Calculated properties

- NaAg$_2$TlSe$_2$ (P-3m1): r2SCAN (remark: doubtful: the gap is so narrow that the bands may be inverted) electron effective mass 0.05 m_0
- KTlSe$_3$ (110) surface (Cmc2$_1$), slab thickness = 18.0 Å: HSE06 theoretical minimum vertical band gap 1.565 eV